DFT results

Crystal; Symmetry; measured; Functional; E_f [eV/atom]
CuZn9O10; P1; -; r2SCAN+U+rVV10; -1.57
GeIrF8; P-31m; -; r2SCAN+rVV10; -2.08
Ba4Ag2PbBi2Po2Te4; R-3m; -; r2SCAN+rVV10; -1.10
HfInBiSe; P2; -; r2SCAN+rVV10; -0.65
Ti2NiGe2; C2/m; -; r²SCAN; -0.63
antipolar orthorhombic ZrO2; -; ZrO2 (phase not stated): formation enthalpy = -1096.7 kJ/mol; GGA-PBEsol; -3.51
SiPN3; Cc; -; r²SCAN; -0.81
MgNi2Bi; Cmcm; -; r2SCAN+rVV10; -0.09